Simulation summary

| formula | space group | theory | result |
|---|---|---|---|
| orthorhombic BaCaCdAs2 | Cmc21 | r2SCAN+rVV10 | effective mass of electrons along the crystallographic a axis 0.16 m_e; electron effective mass along the c axis 0.82 m_e; effective electron mass in the b direction 1.1 m_e |
| orthorhombic CsLi2Cl3 | Pbcn | r2SCAN+rVV10 | effective electron mass in the b direction 0.41 m_e; effective mass of electrons along the crystallographic a axis 0.42 m_e; electron effective mass along the c axis 0.44 m_e |